According to HSE06, R-Nb2O5 (C2/m) has a computed band gap of 3.69 eV. In the lab, Nb2O5 (phase not stated) shows a band gap of 3.4 eV (approximate).

According to r2SCAN, orthorhombic V2O5 (Cmcm) has a magnetic moment of 0.00 μB per atom.